With DFT-r2SCAN, we obtain for the (010) face of W4Ni5Pt3 [#3] (non-spin-polarized) a surface energy per unit area of 2.58 J m-2.
Calculations on the (0001) face of KB4CN3 [#187] with DFT-r2SCAN yield a surface energy per unit area of 0.36 J m-2.
With r²SCAN+rVV10, we obtain for the (01-15) face of Th3PaC4 [#166] a surface energy per unit area of 1.49 J m-2.
Calculations on the (210) surface of Y8AgIn7O24 [P-1] with DFT-r2SCAN yield a surface energy per unit area of 1.22 J m-2.
Calculations on the (11-1) face of InGa3S5 [#1] with r²SCAN+rVV10 yield a surface energy per unit area of 0.51 J m-2.
With r²SCAN+rVV10, we obtain for the (11-20) face of InOCl [#160] a surface energy per unit area of 0.86 J m-2.
Calculations on the (110) face of KPdNb7O19 [#7] with DFT-r2SCAN (remark: may be polar) yield a surface energy per unit area of 0.83 J m-2.
Calculations on the (010) surface of Cs2Cu2ThS4 [Pnnm] with DFT-r2SCAN yield a surface energy per unit area of 0.23 J m-2.